First-principles data

With r2SCAN on r2SCAN+rVV10 geometries, we obtain for 2H-MoS2 (space group P63/mmc) with N replacing 2.08% of the S atoms (7.7×10²⁰ cm⁻³) (non-SOC calculation, bulk layered phase, ordered array of charge-neutral dopants, undoped lattice constants from r2SCAN+rVV10) (remark: not checked against measurements) an energy of the conduction valley at K relative to the band edge in the undoped host of 0.065 eV and a change upon doping in the energy offset of the K conduction valley from the CBM of -0.091 eV. Calculations on Sb-doped 2H-MoTe2 (P63/mmc, 6.25% of Te sites substituted, 1.6×10²¹ cm⁻³) (non-SOC calculation, bulk layered phase, ordered array of charge-neutral dopants, undoped lattice constants from r2SCAN+rVV10) with LAK on r2SCAN+rVV10 geometries (remark: not checked against measurements; its carriers are neither clearly free nor bound) yield an energy of the conduction valley at K relative to the band edge in the undoped host of 0.171 eV, a change upon doping in the energy offset of the K conduction valley from the CBM of 0.020 eV and an energy separation of the K valence valley below the VBM in the pristine host of 0.025 eV.